Formula	Case	Method	Remark	Mean ΔE_rxn per molecule [eV]
W(110) surface covered by half a monolayer of oxygen on triply coordinated sites in a (2×1) pattern	full inhibitor layer of aniline (bound by aniline → C6H6N* + ½ H2), 1.70 nm² supercell, coverage of 3.5 molecules/nm²	RPBE//r2SCAN+rVV10	r2SCAN+rVV10 missed its lab check on layers' densities and losses	0.24
amorphous HfO2 surface with an OH density of 6.7 nm⁻²	full inhibitor layer of butylsilane (bound by SiH3(nBu) + H* → SiC4H11* + H2), 1.19 nm² supercell, coverage of 4.2 molecules/nm²	rev-vdW-DF2//r2SCAN+rVV10	r2SCAN+rVV10 missed its lab check on layers' densities and losses; one patch of a glass that a learned potential made; this layer may not form	-1.21